Calculated properties

| formula | space group | case | functional | result |
|---|---|---|---|---|
| Hf2ZrS6 | - | freestanding sheet | HSEsol | ionisation energy 6.93 eV |
| CuAlCr4S8 | F-43m, No. 216 | - | HSE06 | net magnetization 0.86 Bohr magnetons per atom |
| ScLuO3 | P3m1, No. 156 | - | MACE-MPA-0 (machine-learned potential) | C11 268.2 GPa; C12 147.4 GPa; C13 107.9 GPa; C33 190.0 GPa; C44 85.76 GPa |
| NiSi3P4 | I-42m | +1.5% biaxial strain in the (110) plane | AM05 | theoretical lowest direct bandgap 0.345 eV |